| compound | space group | functional | bulk modulus [GPa] |
|---|---|---|---|
| Lu2Co(SeO4)2(TeO3)2 | P-1, triclinic | r²SCAN+U | 45 |
| NaSc2S3 | P63/mmc, hexagonal | r²SCAN | 67 |
| barium disilicate | Pnma, orthorhombic | r²SCAN+rVV10 | 60 |
| ScHf2NbCo8 | R3m, rhombohedral | r²SCAN | 178 |
| LaInBi | P4/nmm, tetragonal | r²SCAN+rVV10 | 49 |
| KBa3Sr2Mn6O18 | P63/mcm, hexagonal | r²SCAN | 130 |
| Lu2TiTa2Si4 | Pnma | r²SCAN | 148 |
| GaAlCl6 | P-31m, trigonal | r²SCAN+rVV10 | 22 |
| CaSnSeS | R3m | r²SCAN+rVV10 | 57 |
| OsBeSi | I4mm, tetragonal | r²SCAN | 256 |
| In7Ga5O18 | P-62m | r²SCAN | 192 |
| Ba3Sc2Te2O12 | P42/mcm, tetragonal | r²SCAN | 143 |
| CsTlF3 | Fm-3m, cubic | r²SCAN+rVV10 | 40 |
| Zr3Ni5Pd4 | Amm2, orthorhombic | r²SCAN | 186 |
| CaPt3P | P4/nmm, tetragonal | GGA-PBEsol | 161 |
| Cu2HgSiSe3S | Cm, monoclinic | r²SCAN | 69 |